Computed values

Q: What does PBE give for Rb₂NaFeF₆ (Fm3̄m, cubic)?
A: The formation energy is -2.62 eV per atom.

Q: What does r²SCAN+rVV10 give for K₃As₇ (R3̄, rhombohedral)?
A: The volume is 33.1 Å³ per atom.